Simulation summary

Substitutional Sn in bcc W (sublattice concentration 1/54) was studied in DFT-r2SCAN, where its lattice constant a equals 3.174 Å, its mean distance from the doped site to its 8 nearest neighbours equals 2.814 Å and its change in volume per atom equals 0.428 %. NbScO4 in I41/a was studied in DFT-PBEsol, where its static dielectric constant equals 39.0. the (100) Mn2HfP2 surface in I4/mmm (film 7.6 angstroms in thickness) was studied in r2SCAN+rVV10 (remark: doubtful: the run may have ended in a false, metastable or unconverged electronic or spin state), where its magnetic moment equals 1.10 μB/atom. Within Stillinger-Weber (force field), Hg3Cd3SeTe5 in P3m1 is found to have a bulk modulus of 44 GPa. the (100) Ga2MoTi3 surface in Cmmm (film 8.5 angstroms in thickness) was studied in DFT-PBEsol, where its work function equals 4.53 eV. Within DFT-PBEsol, the (110) full-Heusler SnNi2Hf surface in Fm-3m (film 8.8 angstroms in thickness) is found to have a density of states within about 0.2 eV of the Fermi level of 0.718 states/eV per atom. Within DFT-r2SCAN, a neutral B interstitial in BaNi2Ga2 in Cmcm (30-atom cell) is found to have a largest shift of a host atom of 1.099 Å. Al-site In (next to 3 As and 1 Sb) in Al3Ga2As2Sb3 in R3m (sublattice concentration 1/12) was studied in DFT (LDA), where its substitution energy equals 0.28 eV. Within DFT-r2SCAN, B-site N in Pt3B2 in R-3c (sublattice concentration 1/16) is found to have a density of states within about 0.4 eV of the Fermi level of 0.214 states/eV per atom. Within DFT-PBEsol, Zn3CuRh4 in I4/mmm is found to have a density of states within about 0.4 eV of the Fermi level of 1.102 states/eV per atom. SnV5 in Cmmm was studied in DFT-PBEsol, where its elastic Debye temperature equals 440.2 K. Within DFT-r2SCAN, a (10-10) surface slab of Zr3O (t ≈ 8 Å, outermost O atoms replaced with N) is found to have a calculated band gap of 0.00 eV. Within DFT-r2SCAN, the (311) fluorite-type Sn2Pt surface (film 7.8 angstroms in thickness) is found to have a surface energy of 0.77 J/m2. Within DFT-r2SCAN, Al4HgZnPt10 in Immm is found to have a density of states within about 0.4 eV of the Fermi level of 0.205 states/eV per atom and an energy of mixing from Pt5ZnAl2 and Pt5HgAl2 in the Cmmm structure of 8.515 meV/atom. A neutral vacant Gd site in AlGd3MgS7 in P63 (24-site supercell) was studied in DFT-r2SCAN (remark: doubtful), where its net spin moment of the cell equals 36.66 μB and its largest spin moment on one atom equals 7.008 μB. A neutral vacant Sr site (site 1 of 3) in Gd4Sr3O9 in R3 (vs. pure elements, 32 atoms/cell) was studied in DFT-PBEsol, where its formation energy equals 7.32 eV.